- Li12Fe16SiO32 [P-43m]: r2SCAN+U calculated band gap 1.67 eV
- rhombohedral Ag6 F12 Y1 [#148]: r2SCAN calculated band gap 0.00 eV
- tetragonal Be1 N4 Si1 Sn1 Zn1 [#82]: HSE06 calculated band gap 3.53 eV
- orthorhombic C3 Hf1 Nb1 Ti1 [#44]: PBEsol calculated band gap 0.00 eV
- tetragonal C1 O1 Rb1 Ta1 [#129]: r2SCAN calculated band gap 0.00 eV
- hexagonal B2 Ba3 Hf3 O12 [#189]: HSE06 calculated band gap 5.30 eV
- monoclinic Al2 Be1 C36 Si34 [#8]: DD-r2SCANH calculated band gap 2.87 eV
- monoclinic Na1 Se4 Ti1 [#14]: HSE06 calculated band gap 1.72 eV